crystal & space group & functional & average volume per atom [A^3/atom] \\
\hline
Ba$_{4}$I$_{2}$STe & Imma, #74 & DFT (PBEsol) & 38.6 \\